{"formula": "AlAs4BGaIn", "sg": "No. 82", "xc": "PBEsol", "lattice constant a [Å]": 5.555, "lattice constant c [Å]": 11.01, "density [g/cm³]": 5.101, "mean distance to the nearest neighbour [Å]": 2.262, "mean distance from As to its nearest neighbour [Å]": 2.113}
{"formula": "ordered Hg0.2Mg0.8S", "sg": "No. 119", "xc": "r2SCAN", "remark": "doubtful", "hole mass (harmonic mean over directions) [m_e]": 0.868}
{"formula": "InAlO3", "sg": "R3c", "xc": "r2SCAN", "elastic Debye temperature [K]": 641.8}
{"formula": "NVW", "sg": "No. 10", "xc": "PET-OMAD-S (machine-learned potential)", "formation energy [eV/atom]": -0.63}
{"formula": "Cs2SrCdCl6", "sg": "Fm-3m", "case": "+0.8% biaxial strain in the (110) plane", "xc": "PBEsol", "energy relative to the unstrained cell [meV/atom]": 0.531, "mean in-plane stress, positive in tension [GPa]": 0.331}
{"formula": "AgGa2Zr", "sg": "No. 123", "case": "pressurized to 1.5 GPa", "xc": "r2SCAN", "lattice constant a [Å]": 4.191, "lattice constant c [Å]": 3.937, "density [g/cm³]": 8.132, "mean distance to the nearest neighbour [Å]": 2.875}
{"formula": "CsK2RbSe2", "sg": "No. 99", "xc": "LDA", "bulk modulus [GPa]": 22}
{"formula": "MgO3Sn", "sg": "No. 38", "xc": "MACE-MPA-0 (machine-learned potential)", "highest zone-centre vibration of the computed cell [cm⁻¹]": 698.4}
{"formula": "Cs2AlBr5", "sg": "P4/mmm", "xc": "SCAN", "volume [Å³/atom]": 38.3}
{"formula": "Al3Ge3Ni4Ru2", "sg": "No. 139", "xc": "HSE06", "calculated band gap [eV]": 0.00}
{"formula": "AuO4P", "sg": "No. 82", "xc": "PBEsol", "elastic constant C33 [GPa]": 62.65, "elastic constant C44 [GPa]": 30.68, "Poisson's ratio (Hill average)": 0.203, "longitudinal speed of sound in a polycrystal [km/s]": 4.322, "transverse speed of sound in a polycrystal [km/s]": 2.637, "elastic Debye temperature [K]": 373.6}
{"formula": "GaGeIr", "sg": "No. 216", "case": "constrained to the CoGaGe lattice", "xc": "PBEsol", "remark": "without LO-TO splitting", "highest zone-center phonon [cm-1]": 247}
{"formula": "MoSi8TaW2", "sg": "No. 65", "xc": "r2SCAN", "resistivity at 300 K [μΩ cm]": 25.7}
{"formula": "HfMo3NbTa", "sg": "No. 35", "xc": "HSE06", "formation energy [eV/atom]": 0.02}
{"formula": "MgVN2", "sg": "R-3m", "xc": "PBEsol", "volume [Å³/atom]": 9.0}
{"formula": "Ba3Ca2F6Sr", "sg": "No. 12", "xc": "PBEsol", "volume [Å³/atom]": 26.2}